First-principles data

Compound, System, Theory, Remark, "Base-10 logarithm of the reaction probability per incident gas molecule at 300 °C, if not blocked by the layer"
the reaction CH3OH* → CH2OH* + H* on Mo(110) precovered with 1.7 PhEt per nm², "1.75 nm² cell, PhEt: ethylbenzene", harmonic transition-state theory on RPBE//rev-vdW-DF2, the search may have missed a lower arrangement of the layer; any barrier to entering the layer is left out, -12.1